Calculations on B_Si at the NiSi2(110)/Si(110) interface (1.59×10¹⁴ per cm²) with HSE06 (remark: a nearly equal site gives another shift; an idealized interface; the same calculation in r2SCAN failed its lab check) yield a shift of the electron barrier (doped less clean) of 0.43 eV. Calculations on Si_Ge at the NiGe(001)/Ge(001) interface (1.03×10¹⁴ per cm²) with HSE06 (remark: the Fermi level reaches a band edge; a coarse k-mesh; an idealized interface; the same calculation in r2SCAN failed its lab check) yield a shift of the electron barrier (doped less clean) of -0.01 eV. Calculations on Pt in place of Ti at the interface of C54-TiSi2(010) on Si(001) (1.35×10¹⁴ per cm²) with r2SCAN (remark: another sort of site lies lower; an idealized interface; this method failed its lab check) yield a shift of the electron barrier (doped less clean) of 0.04 eV. With r2SCAN, we obtain for ErAs(001)//GaAs(001) interface (As-terminated), Si_Ga substitutional (0.78×10¹⁴ per cm²) (remark: a nearly equal site gives another shift; the Fermi level reaches a band edge; an idealized interface; this method failed its lab check on Si and Ge) a shift of the electron barrier (doped less clean) of -0.07 eV. Calculations on Se in place of N at the interface of Pt(311) on GaN(10-10) (2.02×10¹⁴ per cm²) with HSE06 (remark: a lone dopant may differ; an idealized interface; the same calculation in r2SCAN failed its lab check on Si and Ge) yield a shift of the electron barrier (doped less clean) of -0.63 eV. With HSE06, we obtain for Be on the shared Ga/In sublattice at the interface of TiN(001) with In0.5Ga0.5As(001) (1.44×10¹⁴ per cm²) (remark: the Fermi level reaches a band edge; includes band bending; a coarse k-mesh; an idealized interface; the same calculation in r2SCAN failed its lab check on Si and Ge) a shift of the electron barrier (doped less clean) of 0.98 eV. Calculations on Si(110)/TiSi(010) heterointerface with S atoms occupying Si sites (1.59×10¹⁴ per cm²) with r2SCAN (remark: an idealized interface; this method failed its lab check) yield a shift of the electron barrier (doped less clean) of -0.05 eV. With HSE06, we obtain for Bi substituting for Si at the type-A CoSi2(111)/Si(111) interface (1.95×10¹⁴ per cm²) (remark: an idealized interface; the same calculation in r2SCAN failed its lab check) a shift of the electron barrier (doped less clean) of -0.13 eV.